DFT results

Q: What does SevenNet-0+D3(BJ) (machine-learned potential) give for tetragonal Ca2RbCsAsSb (P4mm)?
A: The formation energy referenced to the P4mm phases of Cs2Ca2AsSb and Rb2Ca2AsSb is 4.139 meV atom⁻¹.

Q: What does vdW-DF2 give for tetragonal Ca4RbCs3As2Sb2 (I4mm)?
A: The formation energy referenced to the P4mm phases of Cs2Ca2AsSb and Rb2Ca2AsSb is 2.047 meV atom⁻¹.